Simulation summary

2H-WSe2 in P63/mmc, -2.25% biaxial strain in the (0001) plane by GFN1-xTB (tight binding) => energy relative to the unstrained cell 12.60 meV/atom, mean in-plane stress, positive in tension -4.950 GPa
In2Te5 (diindium pentatelluride) in I4/m, #87, +2.25% strain along [001], no Poisson relaxation by CHGNet 0.3.0 (machine-learned potential) => energy relative to the unstrained cell 0.681 meV/atom, uniaxial stress, positive in tension 0.263 GPa